BaEu4La (P4/mmm) by DFT (PBEsol) -> formation energy from the elements 0.03 eV atom⁻¹
Tl2AsBi (I-42d) by optB88-vdW (remark: doubtful: it includes the strain energy of another functional's geometry) -> formation energy from the elements 0.23 eV atom⁻¹
Y2ScGaN (P4/mmm) by HSE06 hybrid DFT (remark: doubtful: it includes the strain energy of another functional's geometry) -> formation energy from the elements -1.13 eV atom⁻¹
La2GeCN4F2 (C2/m) by PET-MAD-S 1.6 (machine-learned potential) -> formation energy from the elements -1.61 eV atom⁻¹
AgAlSiS4 (I-4) by optB86b-vdW -> formation energy from the elements -0.82 eV atom⁻¹
Ti6Sc2O (P-3m1) by HSE06 hybrid DFT -> formation energy from the elements -0.61 eV atom⁻¹
Nb4AlSnC2 (P-6m2) by optB88-vdW (remark: doubtful: it includes the strain energy of another functional's geometry) -> formation energy from the elements -0.46 eV atom⁻¹
Li2CuGaF6 (C2/m) by SevenNet-l3i5 (machine-learned potential) -> formation energy from the elements -2.44 eV atom⁻¹
La2CuSi (Pmmm) by DFT (PBEsol) -> formation energy from the elements -0.33 eV atom⁻¹
Ir2ZnSi (P4/mmm) by r2SCAN+SOC -> formation energy from the elements -0.46 eV atom⁻¹
ScIn2 (P6/mmm) by rSCAN (remark: doubtful: it includes the strain energy of another functional's geometry) -> formation energy from the elements -0.40 eV atom⁻¹
Y3LiAl3Ge2 (P-62m) by r2SCAN meta-GGA -> formation energy from the elements -0.68 eV atom⁻¹
BaAg2Ge2 (I4/mmm) by DFT (PBEsol) -> formation energy from the elements -0.38 eV atom⁻¹
Hg4SSeTe2 (I-42m) by HSE06 hybrid DFT -> formation energy from the elements -0.24 eV atom⁻¹
ZrNbW2N4 (Pmm2) by SCAN (remark: doubtful: it includes the strain energy of another functional's geometry) -> formation energy from the elements -0.84 eV atom⁻¹
AgSnSb (F-43m) by PET-OMat-S (machine-learned potential) -> formation energy from the elements 0.03 eV atom⁻¹
Mg2Sb2S4BrCl (Cm) by DFT (PBEsol) -> formation energy from the elements -1.00 eV atom⁻¹
TaAg2In (F-43m) by r2SCAN meta-GGA -> formation energy from the elements 0.44 eV atom⁻¹
Ge5SnS4Se2 (P-3m1) by r2SCAN meta-GGA -> formation energy from the elements -0.18 eV atom⁻¹
Sc2Ni5RhB4 (Cmmm) by PET-OMat-S (machine-learned potential) -> formation energy from the elements -0.52 eV atom⁻¹
TiSn2Se6 (P-31m) by rVV10 -> formation energy from the elements -0.50 eV atom⁻¹
GeS2 (P4_12_12) by DFT-LDA -> formation energy from the elements -0.38 eV atom⁻¹ [measured: GeS2 (phase not stated): formation enthalpy -125.4 kJ/mol (298 K)]
Sr2CaLaIr (P4/mmm) by revTPSS -> formation energy from the elements -0.10 eV atom⁻¹
KMgAgTe2 (I-4m2) by r2SCAN meta-GGA -> formation energy from the elements -0.90 eV atom⁻¹
ordered Ga0.75Al0.25P0.5Sb0.5 (P3m1) by DFT-LDA (remark: doubtful: it includes the strain energy of another functional's geometry) -> formation energy from the elements -0.18 eV atom⁻¹
MgZrAu2Si2 (P-6m2) by r2SCAN meta-GGA -> formation energy from the elements -0.58 eV atom⁻¹
ZrWSe2Te2 (P2/m) by rVV10 -> formation energy from the elements -0.50 eV atom⁻¹
Li3TaSe4 (P-43m) by DFT (PBEsol) -> formation energy from the elements -0.97 eV atom⁻¹
ordered InP0.5As0.5 (R3m) by DFT (PBEsol) -> formation energy from the elements -0.19 eV atom⁻¹
SrZn2SiAs (I4mm) by DFT (PBEsol) -> formation energy from the elements -0.40 eV atom⁻¹
TaZrCN (Pmm2) by HSE06 hybrid DFT -> formation energy from the elements -1.16 eV atom⁻¹
LiZn2GaSe4 (I-42m) by HSE06 hybrid DFT -> formation energy from the elements -0.96 eV atom⁻¹